DFT results

With r2SCAN, we obtain for La5Ga3 (space group I4/mcm) an orbital-resolved DOS at EF for La 5d (eV⁻¹ per La atom) of 0.85, an orbital-resolved DOS at EF for La 4f (eV⁻¹ per La atom) of 0.087, an orbital-resolved DOS at EF for Ga 4s (eV⁻¹ per Ga atom) of 0.019 and an orbital-resolved DOS at EF for Ga 4p (eV⁻¹ per Ga atom) of 0.47.
With r2SCAN, we obtain for Rh5Ir4Zn (space group P4/mmm) a free-carrier plasma energy without interband screening of 6.94 eV, a lowest bare plasma energy over all polarisations of 5.06 eV, a −ε1/ε2 at 633 nm of 0.68, a solar absorptivity of the opaque material of 20 %, a daylight transmittance of a 10 nm film of 10 % and a hyperbolic window width of 0.00 eV.